Computed values

r2SCAN run on Mo3Mn3N [Fd-3m, No. 227] finished: nearest neighbours (Mo–N) = 2.12 Å, nearest neighbours (Mn–Mn) = 2.45 Å
r2SCAN run on Mg3Zn8Sn [P3m1, No. 156] finished: permittivity at 633 nm (ε1) = -38, permittivity at 633 nm (ε2) = 32
r2SCAN run on Sr2Pd3InSn4 [P-4m2, No. 115] finished: plasma frequency = 4.67 eV, rms Fermi velocity = 7.06 ×10⁵ m/s, resistivity times mean free path = 16.4 ×10⁻¹⁶ Ω m², lowest plasma frequency = 3.48 eV, highest plasma frequency = 5.16 eV, resistivity times mean free path along best axis = 13.6 ×10⁻¹⁶ Ω m²
r2SCAN+U run on MnGa2WO8 [Cmmm] finished: electrons per atom (filled shells, W 5d) = 2.9, band centre from the valence band top (filled shells, W 5d) = -4.98 eV, electrons per atom (filled shells, O 2p) = 4.9, band centre from the valence band top (filled shells, O 2p) = -3.04 eV
r2SCAN+U+rVV10 run on RbTi2Br6 [C2/m, No. 12] finished: computed least direct gap = 0.47 eV
r2SCAN run on Ba3Mg [P4/mmm, No. 123] finished: absorption of a small sphere in water (400 to 700 nm) = 40 μm²/μm³, absorption of a small sphere in water (700 to 1350 nm) = 9.1 μm²/μm³
r2SCAN+rVV10 run on Sr2AgAuBi2 [P3m1, No. 156] finished: electrons per atom (filled shells, Ag 4d) = 9.9, band centre from the Fermi level (filled shells, Ag 4d) = -5.38 eV, electrons per atom (filled shells, Au 5d) = 9.8, band centre from the Fermi level (filled shells, Au 5d) = -5.02 eV, electrons per atom (filled shells, Bi 6s) = 1.8, band centre from the Fermi level (filled shells, Bi 6s) = -11.51 eV
r2SCAN+rVV10 run on Rb2Pb2USe6 [C2/m, No. 12] finished: field gradient Vzz (Rb) = -3.44 ×10²¹ V/m², field gradient's asymmetry (Rb) = 0.59, quadrupole coupling size (Rb) = 11.1 MHz, highest NQR line (Rb) = 5.87 MHz, field gradient Vzz (Pb) = -4.51 ×10²¹ V/m², field gradient's asymmetry (Pb) = 0.83
r2SCAN run on Ta2VRh5 [Pbam, No. 55] finished: mean Bader basin volume (Ta) = 12.7 Å³, mean Bader basin volume (V) = 9.9 Å³, mean Bader basin volume (Rh) = 16.3 Å³
r2SCAN run on LaMg2Ag4 [I4/mmm] finished: permittivity at 633 nm (ε1) = -12, permittivity at 633 nm (ε2) = 18
r2SCAN run on La2Pd4Ge3Sb [P-4m2, No. 115] finished: states at Fermi level with spin-orbit coupling = 0.58 per eV per atom
r2SCAN run on Cr2Rh6Pd [C2/m] finished: volume = 14 Å³ per atom
r2SCAN run on Ca3Mg2Zn [Cmcm, No. 63] finished: nearest neighbours (Mg–Zn) = 2.90 Å, nearest neighbours (Ca–Zn) = 3.04 Å
r2SCAN run on Sc2Si3 [Fdd2, No. 43] finished: elastic constant (C44) = 48.0 GPa, elastic constant (C55) = 50.9 GPa, elastic constant (C66) = 63.2 GPa
r2SCAN run on KAlP4O12 [C2/m, No. 12] finished: mean electron mass = 0.56 electron masses
r2SCAN+rVV10 run on NbNi2Te2Se [P21/m, No. 11] finished: nearest neighbours (Ni–Se) = 2.38 Å, nearest neighbours (Ni–Te) = 2.50 Å, nearest neighbours (Ni–Nb) = 2.60 Å